Calculated properties

Calculations on rutile-type F2Ni with r²SCAN+U yield a net moment of 0.00 μB/atom.